Computed values

According to transition-state theory on r2SCAN+rVV10, the reaction O-Fe(C5H5)* + H2S → O-Fe(SH)* + CpH (co-reactant's ligand exchange; following O-H* + FeCp2 → O-Fe(C5H5)* + CpH; the grafted Fe is bonded to one O and one OH of the surface) on SiO2(101) surface (α-cristobalite) bearing 4.9 OH/nm² as single silanols (in-plane supercell area 1.63 nm²) (remark: this method missed its lab check on barriers; the products lie above the transition state) has a log10 of the rate in s⁻¹ per unoccupied site for gas-phase reactant at 1 Torr crossing the barrier at 100 °C of 2.0, a log10 of the rate in s⁻¹ per unoccupied site for gas-phase reactant at 1 Torr crossing the barrier at 200 °C of 2.0, a log10 of the rate in s⁻¹ per unoccupied site for gas-phase reactant at 1 Torr crossing the barrier at 300 °C of 2.1, a log10 of the rate in s⁻¹ per unoccupied site for gas-phase reactant at 1 Torr crossing the barrier at 400 °C of 2.1, a log10 of the rate constant in s⁻¹ from the adsorbed state at 100 °C of 6.1 and a log10 of the rate constant in s⁻¹ from the adsorbed state at 200 °C of 7.5.

At the transition-state theory on r2SCAN+rVV10 level, the etch step (*Ge)Ge(OH)3 + HCl(g) → *GeH + GeCl(OH)3(g) (HCl breaking the last Ge-Ge back bond) on Ge(111), with one H on each top Ge atom (1.25 nm² cell) (remark: this method missed its lab check on barriers) shows a log10 of the forward rate per vacant site (s⁻¹) from the gas at a reactant partial pressure of 1 Torr and 25 °C of -16.1, a log10 of the forward rate per vacant site (s⁻¹) from the gas at a reactant partial pressure of 1 Torr and 250 °C of -8.6, a log10 of the forward rate per vacant site (s⁻¹) from the gas at a reactant partial pressure of 1 Torr and 600 °C of -4.5, a log10 of the rate constant in s⁻¹ for reaction from the adsorbed state at 25 °C of -13.0, a log10 of the rate constant in s⁻¹ for reaction from the adsorbed state at 250 °C of -2.4 and a log10 of the rate constant in s⁻¹ for reaction from the adsorbed state at 600 °C of 3.3.